Formula  System  Functional  IAO partial charge of Ti [e]  Mean q_IAO per F ligand [e]  Mean IAO partial charge on the OH ligands [e]  IAO charge on the water ligand [e]  Highest IAO charge on any H atom [e]  Atomic spin population of titanium
aqueous [TiF2(OH)3(H2O)]²⁻  octahedral, doublet  ωB97M-V/SMD//B3LYP-D4 with no outer waters  1.36  -0.73  -0.66  0.08  0.418  0.95